{"compound": "Mg2Ir3Zn3", "space_group": "Amm2", "system": "(010) surface, 11.8 Å film", "method": "r2SCAN+SOC", "density of states within about 0.2 eV of the Fermi level [states/eV per atom]": 0.508}
{"compound": "Cr4N", "space_group": "Fdd2, no. 43", "method": "HISS", "density of states within about 0.2 eV of the Fermi level [states/eV per atom]": 0.493}
{"compound": "NbW", "space_group": "Cmmm, no. 65", "system": "(010) slab, 4.5 Å slab", "method": "DFT (PBEsol)", "density of states within about 0.2 eV of the Fermi level [states/eV per atom]": 1.202}
{"compound": "Ca3Au2AgIn3", "space_group": "P-62m", "method": "DFT (PBEsol)", "remark": "doubtful", "density of states within about 0.2 eV of the Fermi level [states/eV per atom]": 0.536}
{"compound": "Sr3Pd2Sn3", "space_group": "C2/m, no. 12", "system": "(010) slab, 4.7 Å slab", "method": "DFT (PBEsol)", "remark": "doubtful", "density of states within about 0.2 eV of the Fermi level [states/eV per atom]": 0.468}
{"compound": "Rh4Co5", "space_group": "I4/mmm, no. 139", "method": "DFT (r2SCAN)", "density of states within about 0.2 eV of the Fermi level [states/eV per atom]": 0.911, "spin polarisation near the Fermi level [%]": -37.11, "largest spin moment on one atom [μB]": 2.108}
{"compound": "WRh2", "space_group": "I41/amd", "system": "(001) surface, 22.9 Å film", "method": "r2SCAN+SOC", "density of states within about 0.2 eV of the Fermi level [states/eV per atom]": 0.719}
{"compound": "Y6SbTe3S2", "space_group": "C2/m, no. 12", "system": "(010) slab, 18.5 Å slab", "method": "DFT (r2SCAN)", "density of states within about 0.2 eV of the Fermi level [states/eV per atom]": 0.495}
{"compound": "Au3Ag7", "space_group": "C2/m, no. 12", "system": "(110) slab, 7.8 Å slab", "method": "OFR2", "density of states within about 0.2 eV of the Fermi level [states/eV per atom]": 0.302}
{"compound": "FeIrPt6", "space_group": "I4/mmm, no. 139", "method": "PBEsol+SOC", "density of states within about 0.2 eV of the Fermi level [states/eV per atom]": 0.926, "largest spin moment on one atom [μB]": 3.071, "largest orbital moment on one atom, in size [μB]": 0.048}
{"compound": "ScNbGe", "space_group": "P4/nmm", "method": "hybrid DFT (HSE06)", "density of states within about 0.2 eV of the Fermi level [states/eV per atom]": 0.794}
{"compound": "CoPd3", "space_group": "P4/mmm, no. 123", "system": "(110) slab, 7.6 Å slab", "method": "DFT (r2SCAN)", "density of states within about 0.2 eV of the Fermi level [states/eV per atom]": 0.833, "spin polarisation near the Fermi level [%]": -56.42, "largest spin moment on one atom [μB]": 2.334}
{"compound": "HfTaNb2C4", "space_group": "R3m", "method": "r2SCAN+SOC", "density of states within about 0.2 eV of the Fermi level [states/eV per atom]": 0.288}
{"compound": "Zr2GaC", "space_group": "P63/mmc, no. 194", "method": "EV93", "density of states within about 0.2 eV of the Fermi level [states/eV per atom]": 0.341}
{"compound": "Sc2PdAg", "space_group": "P4/mmm, no. 123", "system": "(110) slab, 7.0 Å slab", "method": "DFT (r2SCAN)", "remark": "doubtful: the k-mesh, or the interpolation on it, may be too coarse", "density of states within about 0.2 eV of the Fermi level [states/eV per atom]": 0.821}
{"compound": "FePt3Ni4", "space_group": "Immm, no. 71", "system": "(010) slab, 5.6 Å slab", "method": "DFT (r2SCAN)", "density of states within about 0.2 eV of the Fermi level [states/eV per atom]": 1.026, "largest spin moment on one atom [μB]": 3.532}
{"compound": "Au3Ag2In", "space_group": "P-6m2, no. 187", "method": "r2SCAN+SOC", "density of states within about 0.2 eV of the Fermi level [states/eV per atom]": 0.275}
{"compound": "CaMnIrGe2", "space_group": "I-4m2", "system": "(100) surface, 8.0 Å film", "method": "DFT (PBEsol)", "density of states within about 0.2 eV of the Fermi level [states/eV per atom]": 0.508, "spin polarisation near the Fermi level [%]": 6.13, "largest spin moment on one atom [μB]": 3.189}
{"compound": "FeCo4Pt5", "space_group": "Pmmm, no. 47", "method": "DFT (PBEsol)", "density of states within about 0.2 eV of the Fermi level [states/eV per atom]": 1.057, "spin polarisation near the Fermi level [%]": -60.92, "shear modulus (Hill average) [GPa]": 120.5, "Young's modulus (Hill average) [GPa]": 310.7, "largest spin moment on one atom [μB]": 2.948, "Poisson's ratio (Hill average)": 0.290}
{"compound": "Fe3Ni7", "space_group": "C2/m, no. 12", "system": "(110) slab, 13.4 Å slab", "method": "DFT (PBEsol)", "density of states within about 0.2 eV of the Fermi level [states/eV per atom]": 0.955, "spin polarisation near the Fermi level [%]": -62.84, "largest spin moment on one atom [μB]": 3.007}
{"compound": "Sc2Ni6Si", "space_group": "C2/m, no. 12", "system": "(001) slab, 10.7 Å slab", "method": "hybrid DFT (HSE06)", "density of states within about 0.2 eV of the Fermi level [states/eV per atom]": 0.354}
{"compound": "YSc2Te4", "system": "(001) film, about 13 Å thick (on the ordered crystal's own axes), with S for the outermost Te", "method": "v2-sregTM", "density of states within about 0.2 eV of the Fermi level [states/eV per atom]": 0.580}
{"compound": "SrHfPt", "space_group": "P4/nmm", "system": "(100) surface, 4.7 Å film", "method": "hybrid DFT (HSE06)", "density of states within about 0.2 eV of the Fermi level [states/eV per atom]": 0.509}
{"compound": "TaNbCrRu", "system": "(110) film, about 11 Å thick", "method": "DFT (PBEsol)", "density of states within about 0.2 eV of the Fermi level [states/eV per atom]": 0.999}